DFT results

## Li2La2PdPt3O8 (space group Pmm2), (100) surface
DFT (r2SCAN) results
surface energy per unit area: 1.16 J/m2

## Ga2Ti3V2O12 (space group #12)
r²SCAN+U results
B0: 106 GPa

## Ti2NbC2 (space group C2/c), (10-1) surface
DFT (r2SCAN) results
surface energy per unit area: 2.02 J/m2

## SiAs4S8 (space group #82)
DD-r²SCANH with spin-orbit coupling results
calculated VBM–CBM gap: 3.52 eV

## Cu3Au3Ta2Te8 (space group R3m), temperature: 600, bands: hse06, carriers: electrons, doping: 19
strained cells' levels (r²SCAN, without spin-orbit coupling) results
electron DP constant: 0.6 eV

## Mn2GaAlSi2 (space group #99)
HSEsol results
electronic dielectric constant: 17.41
wavenumber of the lowest optical phonon at the Γ point: 159 cm-1
highest zone-centre vibrational frequency including the LO shift: 534 cm-1

## AgCrOF4 (space group #85)
DFT (r2SCAN) results
site magnetic moment (max.): 0.79 μ_B
magnetisation μ0M: 0.00 T
lowest energy among non-FM spin configurations, referenced to FM: -1 meV per magnetic atom

## Cu2HgSiTe4 (space group I-4), temperature: 600, bands: hse06, carriers: electrons, doping: 19
strained cells' levels (r²SCAN, without spin-orbit coupling) results
electron DP constant: 6.0 eV

## CaAu4Zn2 (space group #139), (111) surface plane
DFT (r2SCAN) results
remark: perhaps lowered by a distortion
surface energy per unit area: 0.88 J/m2

## CoBe4Al (space group P-6m2)
DFT (r2SCAN) results
mean atomic volume: 8.9 Å³/atom

## magnesium cobaltite (space group #91), temperature: 300
DFT (r2SCAN) results
remark: without scattering by spins
κL along the highest-κ direction at 300 K (r2SCAN, BTE): 32.76 W/mK
lattice contribution to the thermal conductivity at 300 K (directional average, single isotope per element, r2SCAN + BTE): 31.28 W/mK
r2SCAN phonon thermal conductivity in the a direction at 300 K from Boltzmann transport theory: 30.24 W/mK
lattice thermal conductivity along the b axis at 300 K (BTE, r2SCAN): 30.24 W/mK
lattice thermal conductivity along [001] at 300 K obtained by solving the BTE with r2SCAN force constants: 32.76 W/mK

## ReIrSi2 (space group #4)
DFT (r2SCAN) results
elastic shear modulus: 81 GPa
E-modulus: 214 GPa

## Nb2B (space group #87)
DFT (r2SCAN) results
E_f: -0.53 eV atom⁻¹

## Li2In2AlGe2As (space group #44)
r²SCANh results
mean atomic volume: 21.4 Å³/atom

## M-niobia
hybrid DFT (HSE06) results
calculated VBM–CBM gap: 2.86 eV
measured: Nb2O5 (phase not stated): band gap 3.4 eV (approximate)

## La2(SO4)(SeO3)2 (space group #15), temperature: 300
Boltzmann equation in the hybrid HSE06 results
average κL at 300 K (HSE06, BTE): 0.79 W/mK
min. principal κL (300 K, BTE, HSE06): 0.60 W/mK
lattice thermal conductivity anisotropy ratio κ_max/κ_min at 300 K (BTE, HSE06): 1.57
mode-averaged phonon linewidth normalized by frequency at 300 K with the HSE06 hybrid functional: 7.8 %
proportion of κ_lat carried by interband phonon tunnelling at 300 K in HSE06: 49 %